Calculated properties

At the MEAM (force field) level, a (110)-oriented MnFe₂CoNi₂ surface (space group P4mm) (6.9 Å film) shows a surface energy of 2.00 J/m2.
According to PET-OMat-S (machine-learned potential), a (100)-oriented BaAuZn₂Si surface (space group I4mm) (4.4 Å film) has a surface energy of 0.66 J/m2.
According to HSE06, a (110)-oriented RuCo₂Ni₂Al₅ surface (space group P4mm) (8.2 Å film) (remark: doubtful: it includes the strain energy of another functional's geometry) has a surface energy of 2.01 J/m2.
According to PBEsol, a (10-10)-oriented HfCuZn surface (space group P-62m) (17.5 Å film) has a surface energy of 2.38 J/m2.
At the r²SCAN level, a (110)-oriented RhCu₈ surface (space group I4/mmm) (21.5 Å film) shows a surface energy of 1.77 J/m2.
According to AM05, the (101) surface of Cs2GeCl4Br2 (space group I4/mmm) (11.9 Å film) has a surface energy of 0.08 J/m2.
At the PBEsol level, a (10-10)-oriented Eu₂PBr surface (space group R-3m) (7.3 Å film) shows a surface energy of 0.79 J/m2.
According to LAK, a (11-20)-oriented LiMgH₃ surface (space group R-3) (9.9 Å film) (remark: doubtful: it includes the strain energy of another functional's geometry) has a surface energy of 0.63 J/m2.